Computed values

| Formula | Case | Functional | Remark | Quadrupole coupling C_Q of ¹⁷O [MHz] |
|---|---|---|---|---|
| amorphous ternary oxide containing indium and zinc in a mole ratio of 1 to 1 | O atom (bonded to 2 In and 2 Zn at 1.93 to 2.15 Å), defect-free, melt-quenched sample 3 | r2SCAN with semicore states | such values missed their lab check; a learned potential made the glass | 2.76 |
| a-In–Ga–Zn–O with cation ratio In:Ga:Zn = 2:1:1 | O atom (bonded to 1 In and 2 Ga at 1.86 to 2.19 Å) (the lower in coupling of 2 such), defect-free, melt-quenched sample 6 | LAK on r2SCAN geometries | such values missed their lab check; a learned potential made the glass | 3.59 |
| amorphous Ga2O3 (a-Ga2O3) | O atom (bonded to 3 Ga; 2.56 Å from the defect) at an O vacancy holding one H (charge +1; as H on metal; the missing O was bonded to 3 Ga; nearest metals Ga at 1.7 Å, Ga at 1.9 Å, Ga at 2.1 Å, Ga at 3.3 Å and Ga at 3.4 Å) | LAK on r2SCAN geometries | such values missed their lab check; a learned potential made the glass | 5.31 |
| a-In–Ga–Zn–O with cation ratio In:Ga:Zn = 1:3:6 | O atom (bonded to 1 Ga and 2 Zn; 3.23 Å from the defect) at an O vacancy holding one H (charge +1; as H on metal; the missing O was bonded to 2 Ga and 2 Zn; nearest metals Ga at 1.9 Å, Zn at 2.1 Å, Zn at 2.5 Å, Ga at 3.0 Å and Zn at 3.1 Å) | HSE06 on r2SCAN geometries | such values missed their lab check; a learned potential made the glass | 5.13 |